First-principles data

Compound	Case	Functional	Remark	Standard-state reduction potential referenced to SHE [V]
aqueous half-reaction [RuO4(OH)]⁻ + H⁺ + e⁻ ⇌ [RuO4]⁻ + H2O	-	ωB97M-V/C-PCM//B3LYP-D4 with no outer waters	the same calculation in ωB97M-V/SMD missed its lab check	2.80
the aqueous half-reaction [Ce(HO2)2(H2O)5]²⁺ + e⁻ ⇌ [Ce(HO2)2(H2O)5]⁺	ligand, in any protonation state: peroxide	ωB97M-V/C-PCM//B3LYP-D4 with no outer waters and a literature proton hydration energy	the same calculation in ωB97M-V/SMD missed its lab check	1.57
aqueous half-reaction [SnCl(OH)3(H2O)2] + 2 H⁺ + 2 e⁻ ⇌ [SnCl(OH)(H2O)2] + 2 H2O	-	PBE0-D3(BJ)/SMD//B3LYP-D4 with no outer waters	the same calculation in ωB97M-V/SMD missed its lab check; the method's mean absolute error on like measurements is 0.38 V	0.40
aqueous half-reaction [TiCl2(H2O)4]²⁺ + e⁻ ⇌ [TiCl2(H2O)4]⁺	-	PBE0-D3(BJ)/SMD//B3LYP-D4 with no outer waters and a literature proton hydration energy	the same calculation in ωB97M-V/SMD missed its lab check; the method's mean absolute error on like measurements is 0.38 V	1.28
aqueous half-reaction [Cu(H2NSO3)(H2O)5]⁺ + e⁻ ⇌ [Cu(H2NSO3)(H2O)3] + 2 H2O	ligand, in any protonation state: sulfamate	LC-ωPBE-D3(BJ)/SMD//B3LYP-D4 with no outer waters and a literature proton hydration energy	the same calculation in ωB97M-V/SMD missed its lab check; the method's mean absolute error on like measurements is 0.44 V	0.76
aqueous half-reaction [Pd(OH)2(H2O)4]²⁺ + 2 H⁺ + 2 e⁻ ⇌ [Pd(H2O)4]²⁺ + 2 H2O	-	ωB97M-V/SMD//B3LYP-D4 with 12 explicit outer waters plus a DLPNO-CCSD(T) correction found without them	the method's mean absolute error on like measurements is 0.09 V; a structure keeps a stray imaginary mode	1.58
the aqueous half-reaction [VO(OH)(H2O)4]²⁺ + e⁻ ⇌ [VO(OH)(H2O)4]⁺	-	r2SCAN-D4/SMD//B3LYP-D4 with 12 explicit outer waters	the method's mean absolute error on like measurements is 0.30 V	0.63
aqueous half-reaction [Te(OH)6] + 2 H⁺ + 2 e⁻ ⇌ [TeO(OH)2(H2O)] + 2 H2O	-	ωB97M-V/SMD//B3LYP-D4 with no outer waters	this method missed its lab check; the method's mean absolute error on like measurements is 0.49 V	1.01
the aqueous half-reaction [Co(C6H5N3)(H2O)5]³⁺ + e⁻ ⇌ [Co(C6H5N3)(H2O)5]²⁺	ligand, in any protonation state: benzotriazole	PBE0-D3(BJ)/SMD//B3LYP-D4 with 12 explicit outer waters	the method's mean absolute error on like measurements is 0.19 V	1.94
aqueous half-reaction [SnCl2(OH)2(H2O)2] + 2 H⁺ + 2 e⁻ ⇌ [SnCl2(H2O)2] + 2 H2O	-	r2SCAN-D4/SMD//B3LYP-D4 with 12 explicit outer waters	the method's mean absolute error on like measurements is 0.30 V	0.05
the aqueous half-reaction [Ce(H2PO4)(H2O)8]³⁺ + e⁻ ⇌ [Ce(H2PO4)(H2O)7]²⁺ + H2O	ligand, in any protonation state: phosphate	PBE0-D3(BJ)/SMD//B3LYP-D4 with 12 explicit outer waters	the method's mean absolute error on like measurements is 0.19 V	2.29
aqueous half-reaction [Cr(OH)3(H2O)3] + H⁺ + e⁻ ⇌ [Cr(OH)2(H2O)3] + H2O	-	r2SCAN-D4/SMD//B3LYP-D4 with no outer waters	the same calculation in ωB97M-V/SMD missed its lab check; the method's mean absolute error on like measurements is 0.26 V	-0.86
the aqueous half-reaction [RuO2(OH)(H2O)2]⁺ + H2O + 2 H⁺ + 2 e⁻ ⇌ [Ru(OH)3(H2O)3]⁺	-	ωB97M-V/SMD//B3LYP-D4 with 12 explicit outer waters	the method's mean absolute error on like measurements is 0.19 V; a closed shell was kept, though an open one is lower	1.51
half-reaction [PtCl2(OH)3(H2O)]⁻(aq) + 2 H⁺(aq) + 2 e⁻ → [PtCl2(OH)(H2O)]⁻(aq) + 2 H2O	-	r2SCAN-D4/SMD//B3LYP-D4 with no outer waters	the same calculation in ωB97M-V/SMD missed its lab check; the method's mean absolute error on like measurements is 0.26 V	0.86
1e⁻/1H⁺ reduction of [Ti(OH)3(H2O)3]⁺(aq) to [Ti(OH)2(H2O)4]⁺(aq)	-	ωB97M-V/SMD//B3LYP-D4 with 12 explicit outer waters	the method's mean absolute error on like measurements is 0.19 V	0.07
aqueous half-reaction [FeF3(H2O)3] + e⁻ ⇌ [FeF3(H2O)3]⁻	-	r2SCAN-D4/SMD//B3LYP-D4 with 12 explicit outer waters	the method's mean absolute error on like measurements is 0.30 V	-0.12
aqueous half-reaction [MoCl4(H2O)2] + e⁻ ⇌ [MoCl4(H2O)2]⁻	-	LC-ωPBE-D3(BJ)/SMD//B3LYP-D4 with no outer waters and a literature proton hydration energy	the same calculation in ωB97M-V/SMD missed its lab check; the method's mean absolute error on like measurements is 0.44 V	0.94
1e⁻/1H⁺ reduction of [Ni(OH)2(H2O)4]⁺(aq) to [Ni(OH)(H2O)5]⁺(aq)	-	ωB97M-V/SMD//B3LYP-D4 with no outer waters	this method missed its lab check; the method's mean absolute error on like measurements is 0.49 V	2.42
aqueous half-reaction [Cu(C2H7NO)2(H2O)2]²⁺ + e⁻ ⇌ [Cu(C2H7NO)2]⁺ + 2 H2O	ligand, in any protonation state: ethanolamine	PBE0-D3(BJ)/SMD//B3LYP-D4 with 12 explicit outer waters	the method's mean absolute error on like measurements is 0.19 V	0.06
the aqueous half-reaction [Fe(C3H4N2)(H2O)5]³⁺ + e⁻ ⇌ [Fe(C3H4N2)(H2O)5]²⁺	ligand, in any protonation state: imidazole	LC-ωPBE-D3(BJ)/SMD//B3LYP-D4 with no outer waters and a literature proton hydration energy	the same calculation in ωB97M-V/SMD missed its lab check; the method's mean absolute error on like measurements is 0.44 V	1.76
aqueous half-reaction [Ce(OH)(H2O)7]³⁺ + e⁻ ⇌ [Ce(OH)(H2O)7]²⁺	-	r2SCAN-D4/SMD//B3LYP-D4 with no outer waters and a literature proton hydration energy	the same calculation in ωB97M-V/SMD missed its lab check; the method's mean absolute error on like measurements is 0.26 V; Ce's f orbital was held fixed, which can move it by several kJ/mol	0.79
aqueous half-reaction [Fe(OH)3(H2O)3] + H⁺ + e⁻ ⇌ [Fe(OH)2(H2O)3] + H2O	-	LC-ωPBE-D3(BJ)/SMD//B3LYP-D4 with no outer waters	the same calculation in ωB97M-V/SMD missed its lab check; the method's mean absolute error on like measurements is 0.44 V	0.95
the aqueous half-reaction [MoOCl2(H2O)3] + H⁺ + e⁻ ⇌ [MoCl2(OH)(H2O)3]	-	PBE0-D3(BJ)/SMD//B3LYP-D4 with 12 explicit outer waters	the method's mean absolute error on like measurements is 0.19 V	0.35
aqueous half-reaction [SnF4(OH)2]²⁻ + 2 H⁺ + 2 e⁻ ⇌ [SnF4]²⁻ + 2 H2O	-	ωB97M-V/SMD//B3LYP-D4 with no outer waters	this method missed its lab check; the method's mean absolute error on like measurements is 0.49 V	-0.07